First-principles data

Ni$_7$GeSi$_{16}$ [Fm$\bar{3}$m], (211) surface, non-spin-polarized
functional: r2SCAN
surface energy σ: 1.03 J m⁻²

CdPt$_5$As [P4/mmm], (001) surface
functional: r2SCAN
surface energy σ: 1.16 J m⁻²

Sn$_3$SrTe$_4$ [P4/mmm], (110) surface
functional: r2SCAN+rVV10
surface energy σ: 0.34 J m⁻²

Mg$_{10}$SrLi$_2$ [Fmmm], (113) surface
functional: r2SCAN
surface energy σ: 0.71 J m⁻²

In [Fm$\bar{3}$m], (100) surface
functional: r2SCAN+rVV10
surface energy σ: 0.54 J m⁻²
measured: In (I4/mmm): mean surface energy = 0.674 J/m² (high temperature, near melting point)

RhScGe [Pnma], (100) surface
functional: r2SCAN+rVV10
surface energy σ: 2.06 J m⁻²

ThPb3 [Pm-3m], (221) surface
functional: r2SCAN
surface energy σ: 0.60 J m⁻²

perovskite-type YRh3B [Pm-3m], (210) surface
functional: r2SCAN
surface energy σ: 2.36 J m⁻²

Cd$_2$SiTe$_4$ [I$\bar{4}$2m], (301) surface
functional: r2SCAN
surface energy σ: 0.26 J m⁻²

Cu$_3$Pd$_4$ [C2/m], (421) surface
functional: r2SCAN
surface energy σ: 1.65 J m⁻²

Y2NiGaGe5 [Amm2], (001) surface, no spin
functional: r2SCAN
surface energy σ: 1.13 J m⁻²

Ga$_2$Te$_5$ [I4/m], (121) surface
functional: r2SCAN+rVV10
surface energy σ: 0.38 J m⁻²

LaCaGe$_3$ [Cmcm], (170) surface
functional: r2SCAN
surface energy σ: 0.63 J m⁻²

Zr5NiSb3 [P63/mcm], (0001) surface, no spin
functional: r2SCAN
surface energy σ: 1.42 J m⁻²

MoSr$_3$N$_4$ [Pbca], (010) surface
functional: r2SCAN
surface energy σ: 0.85 J m⁻²

Ga$_3$Lu$_2$La$_3$O$_{12}$ garnet, (100) surface
functional: r2SCAN
surface energy σ: 1.40 J m⁻²

Ru$_4$Ti$_3$Si [R$\bar{3}$m], (10$\bar{1}$7) surface
functional: r2SCAN
surface energy σ: 3.02 J m⁻²

RhPd3Si8 [Pm-3m], (110) surface
functional: r2SCAN
surface energy σ: 1.02 J m⁻²

Ag$_3$SbS$_4$ [Pmn2$_1$], (010) surface
functional: r2SCAN
surface energy σ: 0.17 J m⁻²

Al$_3$Th$_2$Si$_4$ [Cmce], (041) surface
functional: r2SCAN
surface energy σ: 1.01 J m⁻²

Sn$_4$Cu$_8$Ca$_3$ [P6$_3$mc], (21$\bar{3}$0) surface
functional: r2SCAN
surface energy σ: 1.05 J m⁻²

Al$_2$Au$_2$Na [P4/nmm], (102) surface
functional: r2SCAN
surface energy σ: 0.80 J m⁻²

Hf7TiO16 [P1], (01-1) surface
functional: r2SCAN+rVV10
remark: may be polar
surface energy σ: 1.74 J m⁻²

orthorhombic Ga4CaBaO8 [Imm2], (310)-oriented surface
functional: r2SCAN
surface energy σ: 1.23 J m⁻²

CrHf$_5$Sb$_2$ [I4/mcm], (100) surface
functional: r2SCAN
surface energy σ: 1.30 J m⁻²

MgBa$_2$O$_3$ [C2/c], (041) surface
functional: r2SCAN
surface energy σ: 0.73 J m⁻²

Ti2Se [Pnma], (101) surface
functional: r2SCAN
surface energy σ: 1.50 J m⁻²

CuIrHf [Cmcm], (010) surface
functional: r2SCAN
surface energy σ: 1.82 J m⁻²

LaPd2O4 [I41/a], (101) surface
functional: r2SCAN
surface energy σ: 1.35 J m⁻²

Bi$_3$Ni [Pnma], (100) surface, non-spin-polarized
functional: r2SCAN+rVV10
surface energy σ: 0.39 J m⁻²

D023 ZrAl3 [I4/mmm], (116) surface
functional: r2SCAN
surface energy σ: 1.66 J m⁻²

VAs [P6$_3$/mmc], (021) surface
functional: r2SCAN+rVV10
surface energy σ: 1.64 J m⁻²